Simulation summary

hexagonal Mn₂Ti in P6₃/mmc, no. 194 was studied in r2SCAN+DMFT at 600 K with a fixed double counting, paramagnetic, from the conductivity under 0.5 eV, where its plasma energy from the DMFT conductivity integrated up to 0.5 eV equals 4.21 eV.
Within r²SCAN, a (110)-oriented surface of tetragonal ordered Cu₃Ta₀.₅Nb₀.₅S₄ in P4̄m2, no. 115 is found to have an ionization potential of 4.8 eV.
Within Boltzmann equation in r2SCAN, with Lu's mass set to 88.9, orthorhombic Lu₂BaO₄ in Pnma, no. 62 (temperature: 300, mass of: Lu, mass: 88.9) is found to have a share of κ_lat due to interband phonon tunnelling at 300 K (r2SCAN, Boltzmann equation, mass substitution on one element) of 6.42 %, a four-phonon scattering fraction for heat-carrying modes at 300 K from the Boltzmann transport equation with r2SCAN and an altered atomic mass for one element of 4.3 %, a phonon MFP at 50% κL accumulation at 300 K from the r2SCAN BTE with the atomic mass of one element modified of 39.8 nm, an a-axis lattice thermal conductivity κ_lat at 300 K with mass substitution on one element (r2SCAN, phonon BTE) of 4.70 W/m·K, a b-axis lattice thermal conductivity at 300 K (BTE, r2SCAN) with the atomic mass of one element changed of 10.14 W/m·K and a lattice thermal conductivity along the c axis at 300 K (BTE, r2SCAN, one element's mass modified) of 4.05 W/m·K.
Within r²SCAN, rhombohedral Tb₂CTe in R3̄m, no. 166 (remark: 4f moments left out) is found to have a net spin moment of 0.0 μB per atom.
Within an optimally tuned hybrid with spin-orbit coupling, BeGeAs2 in I-42d is found to have a theoretical electronic band gap of 1.2 eV.
Within r2SCAN with the gap of HSE06, with independent particles, BaTb2Se4 in Pnma is found to have a thin-film extinction coefficient (k) at λ = 365 nm of 0.28 and a film n at 365 nm of 3.31.
tetragonal Zn₂Au₆Cu in P4₂/mnm, no. 136 was studied in r2SCAN, with independent particles, where its thin-film extinction coefficient (k) at λ = 365 nm equals 2.29 and its film n at 365 nm equals 1.60.
NaYSe2 in R-3m was studied in r²SCAN, where its net spin moment equals 0.0 μB per atom.
rhombohedral WTl₆O₁₂ in R3̄, no. 148 was studied in r²SCAN, where its formation energy per atom equals -1.1 eV/atom.
tetragonal ordered Cd₀.₅Zn₀.₅SnAs₂ in I4̄, no. 82 was studied in r2SCAN+rVV10, where its formation energy per atom equals -0.2 eV/atom.
Within r²SCAN, a (221)-oriented surface of tetragonal Hf₃Si₂ in P4/mbm, no. 127 is found to have a surface energy σ of 2.2 J m-2.
A (211)-oriented surface of cubic PtFe₇ in Im3̄m, no. 229 was studied in r²SCAN, where its surface energy σ equals 2.5 J m-2.